At the HSE06 level, CsTaOCl4 (C2, monoclinic) shows a calculated electronic band gap of 4.24 eV.

According to r2SCAN, Ba2Ti6O11N2 (Cm, monoclinic) has a formation energy relative to the convex hull of 26 meV per atom, an E_coh of 6.56 eV/atom and a crystal density of 4.68 g/cm³.

At the HSE06 level, Bi12NiO20 (C2, monoclinic) shows a calculated electronic band gap of 0.57 eV.

According to r2SCAN, ScZnSn (P63/mmc) has a hyperbolic spectral bandwidth Δ(ħω) of 0.00 eV and an absorptive part ε_2 of the interband dielectric function averaged from 800 to 2500 nm of 34.

According to r2SCAN+rVV10, Rb3Sc3HfS8 (R-3m, rhombohedral) has an electron effective mass of 0.73 mₑ.

At the r2SCAN+rVV10 level, C14H12N4O5 (P-1, triclinic) shows a calculated E_g (direct) of 1.64 eV.

According to r2SCAN+rVV10 shifted to the HSE06 gap, C7H3N2NaO6 (P3121, trigonal) has a refractive index for 589 nm light polarised normal to the c axis of 1.81 and a n_c(589 nm) of 1.88.

At the r2SCAN+U shifted to the HSE06 gap level, Mg14FeAlO16 (Pmmm, orthorhombic) shows a calculated absorption edge offset above E_g of 3.04 eV, an absorption threshold for vertical transitions at α = 10 μm⁻¹ of 5.94 eV, a direct-transition absorption coefficient α(589 nm) of 0.011 per μm and a photovoltaic efficiency limit of a 0.5 μm film from direct optical transitions of 0.6 %.